Calculated properties

Q: What does r2SCAN give for an O atom (bonded to 1 Ga and 2 Zn; 3.95 Å from the defect) at an O vacancy (charge +2; the missing O was bonded to 2 In and 1 Ga; nearest metals In at 2.2 Å, Ga at 2.3 Å, In at 2.4 Å, In at 3.3 Å and Ga at 3.6 Å) in a-InGaZnO₄ at a low density of 5.53 g/cm³ (remark: such values missed their lab check; a learned potential made the glass)?
A: The ¹⁷O quadrupole coupling C_Q (eQV_zz/h) is 4.31 MHz and the electric field gradient asymmetry parameter is 0.51.